Computed values

1. substitutionally Te-doped Σ5 (210)[001] symmetric tilt GB in fcc Cu, one Te atom per 0.14 nm² of boundary, pulled along its normal at 0 K with the lateral lattice held, 30-site bicrystal 3.6 Å across at its narrowest with boundaries 12 Å apart, strain counted from the clean bicrystal's length: r²SCAN distance between the Cu-Te neighbours that the load stretches most (at 0% strain) 2.76 Å, largest inscribed sphere radius at 0% strain, with atoms treated as points 2.2 Å